Calculated properties

| compound | case | method | remark | result |
|---|---|---|---|---|
| ruthenium interstitial in amorphous AlN | total charge +4, EF halfway between the band edges, sample mean over cells with the metal at each cell's lowest-energy site | r2SCAN+rVV10 on r2SCAN geometries | not checked against measurements; a learned potential made the glass | solution energy (against bulk Ru) 7.18 eV; solution energy (against a free Ru atom) 0.51 eV |
| amorphous ternary oxide containing indium and zinc in a mole ratio of 1 to 3 | O atom (bonded to 4 Zn; 3.00 Å from the defect) at interstitial H (charge -1; as H on metal; nearest metals Zn at 1.7 Å, Zn at 1.7 Å, Zn at 2.6 Å, In at 3.0 Å and Zn at 3.1 Å) | LAK on r2SCAN geometries | such values missed their lab check; a learned potential made the glass; usually not the lowest form at this charge; includes a lasting rearrangement of the glass | quadrupole coupling C_Q of ¹⁷O 2.16 MHz |
| wurtzite zinc oxide | substitutional Ge impurity at the Zn site, 1E20 defects/cc, defect charge +2, free-carrier scattering off | HSE06 (partly with r2SCAN force constants) + T-matrix and Boltzmann transport | the same calculation in r2SCAN missed its lab check on dopants that give free carriers; the defect's scattering is probably a little low | lattice thermal conductivity at 300 K (perpendicular to c) 41.7 W/(m K); lattice thermal conductivity at 300 K (along c) 42.2 W/(m K) |
| adsorbate-free Ir(111) | Zn atom (bonded to 3 Ir of the surface) of the adsorbed product of the step ZnEt* → Zn* + Et* (earlier: ZnEt2 dissociates at its bond to Et), adsorbed at a surface density of 0.98 × 10¹⁴ per cm² | r2SCAN ΔSCF on r2SCAN+rVV10 geometries | not checked against measurements; the product may have lower forms | core-level Zn 2p3/2 binding-energy shift (relative to Zn bonded to 2 C in gaseous ZnEt2, after adding the adsorbate-free surface's work function) -1.80 eV; initial-state part of the Zn 2p3/2 shift (relative to Zn bonded to 2 C in gaseous ZnEt2, after adding the adsorbate-free surface's work function) 1.42 eV; final-state (screening) part of the Zn 2p3/2 shift (relative to Zn bonded to 2 C in gaseous ZnEt2, after adding the adsorbate-free surface's work function) -3.22 eV |
| non-crystalline SiCN hydrogenated to 21 at.% H (cell formula Si46N32C26H28) | one Kr atom, min.-energy site, 1 cell, d(center–nearest atom) = 2.22 Å in pristine glass, min. contact d(Kr···H) = 2.28 Å | r2SCAN+rVV10 | not checked against measurements; the glass is a bond-switching model | solution energy (from the free gas, negative if bound) 0.35 eV; zero-point correction to the solution energy 0.02 eV |
| amorphous In-Ga-Zn oxide (In:Ga:Zn = 3:1:2) | O atom (bonded to 1 In and 2 Ga; 2.86 Å from the defect) at an O vacancy holding two H (charge +2; as one H on metal and a hydroxyl; the missing O was bonded to 2 In, 1 Ga and 1 Zn; nearest metals In at 2.0 Å, In at 2.2 Å, Ga at 2.2 Å, Zn at 2.9 Å and Ga at 3.4 Å) | DFT (r2SCAN) | not checked against measurements; a learned potential made the glass; without the cell's charged background, about 0.2 eV higher per unit of positive charge; with the core hole its sign may differ | initial-state O 1s binding-energy shift (relative to its element's mean in the defect-free film) 0.47 eV; initial-state O 1s binding-energy shift (relative to the same atom without the defect) 0.18 eV |
| Si0.5Ge0.5(100)-(2×1):Cl (one Cl per dimer atom) | etch step (*Ge)2SiCl2 + HCl(g) → (*Ge)SiCl3 + *GeH (HCl breaking the Si-Ge back bond; once the site has reacted with 1 HCl), at the Si atom initially bonded to two Cl (2.05, 2.07 Å) and two Ge (2.40, 2.41 Å), 2.41 Å bond cleaved, 1.22 nm² surface cell | HSE06-D3(BJ)//r2SCAN+rVV10 with a ωB97M-V cluster correction | r2SCAN+rVV10 missed its lab check on barriers; includes the strain of a crowded layer; one random arrangement of the alloy; other bonds change too | reverse barrier 1.22 eV |
| hydroxylated monoclinic ZrO2(-111) surface (4.5 bridging OH/nm²) | C atom (bonded to 3 H and Si; one of 3 alike) of intact adsorbed SiMe3Cl, adsorbed at a surface density of 0.75 × 10¹⁴ per cm² | r2SCAN+rVV10 | at best metastable, as a reacted form is lower | bond length C-H 1.09 Å; bond length C-Si 1.86 Å; height above the adsorbate-free surface's top heavy atom 4.3 Å |
| t-phase HfO2 (space group P42/nmc) with 18.8 cation% Si | cell and ions relaxed to zero stress, single Hf26Si6O64 SQS cell | DFT (LDA) | not checked against measurements; the tetragonal cell is distorted, and is tetragonal only on average | mean optical permittivity 4.87 |
| Si(100) (2×1) reconstructed surface with every dimer atom capped by one H | reaction MoCp2H2 → MoH(C5H5)2* + H* (opening one of the surface's Si-Si bonds; MoCp2H2 = bis(cyclopentadienyl)dihydridomolybdenum), in-plane cell area 1.18 nm², pressure of the gas 10 Pa | transition-state theory on r2SCAN+rVV10 | this method missed its lab check on sticking probabilities | log10 of the prefactor of the reaction from the adsorbed state in s⁻¹ (250 °C) 12.2; log10 of the rate constant of the reaction from the adsorbed state in s⁻¹ (250 °C) -2.1 |
| bare C54-TiSi2(001) | HfCl4 adsorbed on a full inhibitor layer of trimethoxy(propyl)silane (bound by Si(nPr)(OMe)3 → SiC5H13O2* + CH3O*; 1.3 per nm²), less one molecule per cell,, 1.57 nm² cell | r2SCAN+rVV10 | not checked against measurements; the slab has a lower form | molecular adsorption energy (negative if bound) -3.91 eV |
| In-Ga-Zn oxide (amorphous, 3:1:1 metal atomic ratio) | O atom (bonded to 1 In, 1 Ga and 1 Zn; to 1 In, 1 Ga and 2 Zn without the defect; 3.98 Å from the defect) at interstitial H (charge -1; as a hydroxyl; nearest metals Zn at 2.3 Å, Zn at 2.4 Å, Ga at 2.5 Å, Ga at 2.6 Å and In at 2.6 Å) | DFT (r2SCAN) | such values missed their lab check; a learned potential made the glass; it may ionize in a larger cell; metals trap two of the electrons, and in HSE06 such forms are almost never as stable as charge +1 | quadrupole coupling C_Q of ¹⁷O 3.73 MHz; field-gradient asymmetry η 0.45 |